Simulation summary

A (110)-oriented surface of In$_{2}$GeS (space group I$\bar{4}$2d) was studied in r2SCAN+rVV10, where its ionisation energy equals 5.02 eV. A (001)-oriented surface of SbAsS$_{3}$ (space group Pnma) was studied in r2SCAN+rVV10, where its ionisation energy equals 5.70 eV. Within r2SCAN meta-GGA, a (100)-oriented surface of Ca(IO$_{3}$)$_{2}$·H$_{2}$O (space group P2$_{1}$/c) is found to have an ionisation energy of 6.60 eV. Within r2SCAN+U, the (211) surface of Cu2CdO4 (space group I41/a) is found to have an ionisation energy of 6.23 eV.